[phonons at Γ and the response to a field (r2SCAN+rVV10)] Tl2HgSnSe4 (space group I-42m), temperature: 300, carriers: holes, doping: 19: DC dielectric constant specified in the AMSET settings = 26.7, ħω_po = 12 meV